Calculated properties

| Crystal | Symmetry | Case | Functional | Remark | Result |
|---|---|---|---|---|---|
| monoclinic Hg2MgTeSSe | P21, #4 | - | DFT-r2SCAN | - | orientationally averaged effective hole mass (harmonic average) 0.219 mₑ; Hill shear modulus 14.71 GPa; polycrystalline Young's modulus (Hill) 40.02 GPa; VRH Poisson's ratio 0.360; longitudinal sound velocity vl (polycrystalline) 3.263 km s⁻¹ |
| trigonal Zn3Hg2MgS6 | P3m1, #156 | P = 2 GPa | r2SCAN+D4 | - | cell volume per atom 21 A^3/atom |
| orthorhombic V2Ti | Cmmm, #65 | - | PET-OMat-S (machine-learned potential) | - | Hill shear modulus 33.04 GPa; polycrystalline Young's modulus (Hill) 91.82 GPa; VRH Poisson's ratio 0.390; longitudinal sound velocity vl (polycrystalline) 5.699 km s⁻¹; vt (polycrystal) 2.423 km s⁻¹; Debye temperature from elastic wave velocities 332.6 K |
| rhombohedral SnGe5C2 | R3m, #160 | biaxial ε∥ = -0.75%, (0001) plane | DFT-r2SCAN | - | cell volume per atom 19 A^3/atom |
| trigonal Zn3Ca2 | P-3m1, #164 | - | mTASK | - | computed electronic band gap 0.0 eV |
| hexagonal NbWGe2 | P-6m2, #187 | - | PET-OMAD-S (machine-learned potential) | - | C44 161.1 GPa; VRH Poisson's ratio 0.318 |
| HfP2 | P4/nmm | - | DFT-r2SCAN | - | cell volume per atom 16 A^3/atom |
| tetragonal Y4SeO3F4 | I4mm, #107 | - | CAM-B3LYP | - | computed electronic band gap 6.1 eV |
| rhombohedral Zn7SeTe6 | R3m, #160 | - | PET-OMAD-S (machine-learned potential) | without LO-TO splitting | maximum zone-center phonon frequency (no LO-TO splitting) 220 cm^-1 |
| orthorhombic AlCuPtNi | Pmmm, #47 | - | SevenNet-l3i5 (machine-learned potential) | without LO-TO splitting | maximum zone-center phonon frequency (no LO-TO splitting) 285 cm^-1 |
| trigonal Hg8S7Se | P3m1, #156 | - | DFT-PBEsol | - | computed electronic band gap 0.0 eV |
| Y3Ir2Zn | P4/mmm | on the lattice of Y3Ir2Au | DFT-HSE06 | doubtful | electronic density of states near the Fermi level (within about 0.2 eV) 0.223 states/eV per atom |
| orthorhombic NiRuW2 | Pmm2, #25 | uniaxial [001] strain of -1% | DFT-r2SCAN | doubtful: the average over energy may be far from the value at the Fermi level itself, and can even change the other way | electronic density of states near the Fermi level (within about 0.2 eV) 0.859 states/eV per atom |
| orthorhombic Y2Ga2BN5 | Imm2, #44 | - | DFT-HSE06 | - | formation energy from the elements -0.5 eV/atom |
| rhombohedral Zr2CdN | R3m, #160 | - | DFT-HSE06 | - | electronic density of states near the Fermi level (within about 0.2 eV) 0.348 states/eV per atom; mean carrier speed at the Fermi energy 5.056 10⁵ m/s |
| cubic InPd | Pm-3m, #221 | ε_biax = +2% in the (111) plane, all other strains zero | TM | - | electronic density of states near the Fermi level (within about 0.2 eV) 0.345 states/eV per atom; mean carrier speed at the Fermi energy 10.13 10⁵ m/s; strain energy per atom 12.87 meV atom⁻¹; ⟨σ∥⟩ (tension positive) 5.824 GPa |